{"formula": "thermal (plasma-free) ALD of Ir on Ir(111), Ir(acac)(CO)2 + N2O chemistry", "case": "doses: 10 Pa for 2 s then 100 Pa for 10 s, with 5 s purges, acac: acetylacetonate", "xc": "a mean-field microkinetic model on optB88-vdW//rev-vdW-DF2 (worse than guessing on published processes)", "remark": "this model missed its lab check; the model has no sink for the precursor's carbon, so any that stays limits growth; no growth of Ir, with solid C favoured; that may be false, as this functional puts deposition too far uphill", "net GPC (Ir, 100 °C) [atoms/nm²]": 0.00}